Simulation summary

freestanding (001)-oriented monoclinic Hf0.5Zr0.5O2 (P21/c) thin film with a thickness of 6 cation layers, Hf and Zr alternating plane by plane, 1 surface O swapped for 2 F apiece on each side of a cell of area 27 Å² / r²SCAN+rVV10 (remark: not checked against measurements) / avg. bond length (cation layer no. 1 from the higher-vacuum-level surface) 2.086 angstrom / avg. bond length (cation layer no. 2 from the higher-vacuum-level surface) 2.135 angstrom / avg. bond length (cation layer no. 3 from the higher-vacuum-level surface) 2.134 angstrom / avg. bond length (cation layer no. 4 from the higher-vacuum-level surface) 2.134 angstrom / avg. bond length (cation layer no. 5 from the higher-vacuum-level surface) 2.134 angstrom / avg. bond length (cation layer no. 6 from the higher-vacuum-level surface) 2.084 angstrom